First-principles data

| formula | space group | system | method | result |
|---|---|---|---|---|
| Sn2Si3 | Imm2 | +0.75% shear strain between [100] and [001] | PBE+D3(BJ) | density of states within about 0.2 eV of the Fermi level 0.063 states/eV per atom |
| MoSSe | P63mc | - | rev-vdW-DF2 | calculated smallest direct gap 1.598 eV |